[rev-vdW-DF2] (101) surface of α-cristobalite SiO2 with 4.9 Q³ silanols/nm², band of the O-H stretch of OH bonded to Si (one mode per cell) at the reacting site before the step O-SiMe3* + ZrCp(NMe2)3 → O-Zr(C5H5)(NMe2)2* + SiMe3(NMe2) (earlier: SiMe3(NMe2) binds at O-H and loses NMe2 as HNMe2), slab model with a cell area of 1.6 nm² (remark: not checked against measurements): infrared band strength per cell for out-of-plane polarisation = 27 km/mol